{"formula": "BaCa2IrO5", "sg": "No. 71", "xc": "r²SCAN", "remark": "metallic, and in good metals electrons carry most of the heat", "longitudinal sound velocity [km s⁻¹]": 6.01, "transverse speed of sound [km s⁻¹]": 3.35, "average sound velocity [km s⁻¹]": 3.73, "characteristic Debye temperature Θ [K]": 462, "minimum lattice thermal conductivity κ_min [W/(m·K)]": 1.2}
{"formula": "TiCo2Al5", "sg": "I4/mmm", "xc": "r²SCAN", "remark": "metallic, and in good metals electrons carry most of the heat", "longitudinal sound velocity [km s⁻¹]": 7.77, "transverse speed of sound [km s⁻¹]": 4.72, "average sound velocity [km s⁻¹]": 5.22, "characteristic Debye temperature Θ [K]": 652, "minimum lattice thermal conductivity κ_min [W/(m·K)]": 1.7}